Simulation summary

Cd5SSe3Te in Imm2 | PBE | electron band mass: 0.05 mₑ
Zn3Cd2MgO6 in Cm | LDA (remark: doubtful: it includes the strain energy of another functional's geometry) | E_f: -1.62 eV/atom
SnTiPb2O6 in Pmm2 | SevenNet-l3i5 (machine-learned potential) | volume: 13.8 A^3/atom
Sr3BaSi4N8 in Cm, -1.5% biaxial strain in the (001) plane | PBEsol | calculated Eg^dir: 2.737 eV
InScN2 in P2/m | PBE (remark: doubtful) | reciprocal of the direction-averaged inverse hole effective mass: 0.601 mₑ
ZrMg14Li in Amm2 | r2SCAN | volume: 22.3 A^3/atom
BiNaF6 in Fm-3m | PBEsol (remark: doubtful) | reciprocal of the direction-averaged inverse hole effective mass: 5.040 mₑ
AlGaBN3 in P3m1 | PET-OMat-S (machine-learned potential) | lowest zone-center optical phonon frequency (negative if imaginary): 88.54 cm⁻¹